{"formula": "wurtzite zinc oxide", "case": "Bi(Zn) defect, charge +2, spin 1/2, about C3v symmetry, nucleus: Zn with 4 O at 1.92 to 2.05 Å, 2.05 Å from the atom with the most spin, mean of 6 alike", "xc": "r²SCAN on HSE06 geometries", "remark": "the isotropic part lacks core polarization", "a_iso(⁶⁷Zn) [MHz]": -3.23, "⁶⁷Zn dipolar hyperfine coupling T (A∥ = a_iso + 2T) [MHz]": 0.41}
{"formula": "wurtzite aluminum nitride", "case": "Ga(Al)–Zn(Al) pair, charge 0, spin 1/2, about Cs symmetry, nucleus: Zn with 4 N at 1.96 to 2.21 Å, part of the defect, 2.21 Å from the atom with the most spin", "xc": "r²SCAN on HSE06 geometries", "remark": "the isotropic part lacks core polarization", "a_iso(⁶⁷Zn) [MHz]": -41.2, "⁶⁷Zn dipolar hyperfine coupling T (A∥ = a_iso + 2T) [MHz]": 9.21}